Simulation summary

We ran SevenNet-0 (machine-learned potential) on LiBGeO4 (space group I-4) and found that its softest optical mode frequency at q = 0 (negative if unstable) is 217.2 cm⁻¹.

We ran PBE on a two-dimensional crystal of tantalum(IV) selenide (TaSe2) (-1% uniaxial strain in its plane, at right angles to a shortest lattice vector) and found that its softest optical mode frequency at q = 0 (negative if unstable) is 131.5 cm⁻¹.

When SrAg4AsBi (space group R3m) is calculated with SevenNet-0 (machine-learned potential), the softest optical mode frequency at q = 0 (negative if unstable) is 29.90 cm⁻¹.

We ran MACE-MPA-0 (machine-learned potential) on ZrSnC2 (space group P-4m2) and found that its softest optical mode frequency at q = 0 (negative if unstable) is 94.15 cm⁻¹.

When fluorite-type copper dialuminide is calculated with EAM (force field), the softest optical mode frequency at q = 0 (negative if unstable) is 223.2 cm⁻¹.

We ran PBE on Al2PAs (space group R3m) and found that its softest optical mode frequency at q = 0 (negative if unstable) is 90.28 cm⁻¹, its average electronic part of the relative permittivity is 8.793, its long-wavelength index of refraction (isotropic average) is 2.965 and its birefringence n_∥ − n_⊥ relative to the optic axis is -0.002.

When Ti2Ag (space group I4/mmm) is calculated with r2SCAN, the softest optical mode frequency at q = 0 (negative if unstable) is 128.9 cm⁻¹.

We ran MACE-MPA-0 (machine-learned potential) on Cu2ClI (space group R-3m) and found that its softest optical mode frequency at q = 0 (negative if unstable) is -82.87 cm⁻¹.

When CdZnSi2O6 (space group R3) is calculated with MACE-MPA-0 (machine-learned potential), the softest optical mode frequency at q = 0 (negative if unstable) is 82.88 cm⁻¹.

When AlBN2 (space group P-4m2) (+2% biaxial strain in the (100) plane) is calculated with PBE, the softest optical mode frequency at q = 0 (negative if unstable) is 412.6 cm⁻¹, the average electronic part of the relative permittivity is 4.905 and the long-wavelength index of refraction (isotropic average) is 2.215.

When carborundum (SiC) (space group P-6m2) (+2% uniaxial strain along [1-100], other dimensions held) is calculated with r²SCAN+rVV10, the softest optical mode frequency at q = 0 (negative if unstable) is 60.23 cm⁻¹.

When 1T-niobium(IV) selenide is calculated with optB88-vdW, the softest optical mode frequency at q = 0 (negative if unstable) is 144.3 cm⁻¹.

We ran optB88-vdW on alpha-cristobalite silicon(IV) oxide (space group P4_12_12) (-1.5% uniaxial strain along [001]) and found that its softest optical mode frequency at q = 0 (negative if unstable) is 72.83 cm⁻¹.

We ran PET-OMAD-S (machine-learned potential) on Ca2AuAg (space group Fm-3m) and found that its softest optical mode frequency at q = 0 (negative if unstable) is 58.14 cm⁻¹.

When a two-dimensional crystal of tungsten(IV) sulfide (WS2) (+2% biaxial strain in its plane) is calculated with PBE, the softest optical mode frequency at q = 0 (negative if unstable) is 280.4 cm⁻¹.

When Ge3Si (space group R3m) (-3% biaxial strain in the (10-10) plane, other dimensions held) is calculated with Tersoff (force field), the softest optical mode frequency at q = 0 (negative if unstable) is 115.6 cm⁻¹.